Computed values

HISS predicts that the O-site N dopant in a-InGaZnO4 (270 K/ps quench) (at an O site originally bonded to Ga at 1.82 Å, In at 2.14 Å, In at 2.32 Å) (remark: a learned potential made the glass; not checked against measurements, and a related check on crystals missed; a single hole may be bound too weakly; one site in one model) has an effective correlation energy U of -0.41 eV.